Computed values

Calculations on rhombohedral Ti2Nb2C3N (No. 166) with r²SCAN yield a density of states within about 0.2 eV of the Fermi energy of 0.327 states/eV per atom.

Calculations on the (11-20) surface of La2AsBi (R-3m) (8.9 Å film) with PBEsol yield a density of states within about 0.2 eV of the Fermi energy of 0.225 states/eV per atom.

Calculations on the tetragonal Au4GaSnSb2 (100) surface (No. 139) (8.4 Å thick layer) with HSE06 yield a density of states within about 0.2 eV of the Fermi energy of 0.416 states/eV per atom.

Calculations on an ultrathin sheet of rhombohedral Ta2CSb2 (No. 166) (3L) with MS-B86bl yield a density of states within about 0.2 eV of the Fermi energy of 0.402 states/eV per atom.

With r²SCAN, we obtain for the tetragonal Ir2PtNiAl4 (110) surface (No. 99) (8.3 Å thick layer) (remark: doubtful) a density of states within about 0.2 eV of the Fermi energy of 0.397 states/eV per atom.

Calculations on a film with its surfaces parallel to the (100) planes of SrAg2GaS4 (~10 Å thick, indexed on the ordered crystal's axes) with rev-vdW-DF2 yield a density of states within about 0.2 eV of the Fermi energy of 0.422 states/eV per atom.

Calculations on the (0001) surface of PtCu3 (P63/mmc) (10.6 Å film) with PBEsol (remark: doubtful) yield a density of states within about 0.2 eV of the Fermi energy of 0.428 states/eV per atom.

Calculations on the hexagonal BaAuSn (11-20) surface (No. 187) (12.2 Å thick layer) with r²SCAN yield a density of states within about 0.2 eV of the Fermi energy of 0.747 states/eV per atom.

Calculations on the hexagonal TiPdSi (10-10) surface (No. 189) (3.7 Å thick layer) with r2SCAN+SOC yield a density of states within about 0.2 eV of the Fermi energy of 1.121 states/eV per atom.

Calculations on the (110) surface of NiCuZnAl (P4mm) (4.1 Å film) with PBEsol yield a density of states within about 0.2 eV of the Fermi energy of 0.610 states/eV per atom.

With vdW-DF3-opt1, we obtain for the orthorhombic Ru5PdGa6 (001) surface (No. 71) (19.1 Å thick layer) a density of states within about 0.2 eV of the Fermi energy of 0.765 states/eV per atom.

With HSE12s, we obtain for trigonal Pd2TeSe6 (No. 162) a density of states within about 0.2 eV of the Fermi energy of 0.357 states/eV per atom.